Calculated properties

compound	symmetry	case	method	calculated energy band gap [eV]	expt.
tetragonal YOCl	#129	-	GW (G₀W₀@PBEsol)	6.69	-
La2Zr2O7	Fd-3m	-2% uniaxial strain along [110]	DFT-LDA	3.77	-
Li2PNbS6	#146	-	DFT-LDA	0.66	-
Hg2Si2S3Te3	#12	-	r²SCAN+rVV10	0.00	-
GeSiN2O	#4	-	GW (G₀W₀@PBE)	5.72	-
cubic LaAlO3	-	-	GW (G₀W₀@PBE)	4.74	LaAlO3 (perovskite, R-3c): band gap = 5.6 eV
ReMoS2Se2	-	sheet, +1% biaxial strain in its plane	DFT (PBE)	0.00	-
Zr3HfO8	#121	+1.5% uniaxial strain along [001]	DFT (PBE)	4.19	-